At the r2SCANh, of the electrons alone, at long wavelengths level, barium metatantalate (BaTa2O6) (P-31m) shows a linear birefringence of 0.222 and a n of 1.887.